Computed values

[optB88-vdW] GaScO3 in R-3 (remark: doubtful: it includes the strain energy of another functional's geometry): mixing energy relative to Ga2O3 and Sc2O3 in the R-3 structure = -0.202 meV per atom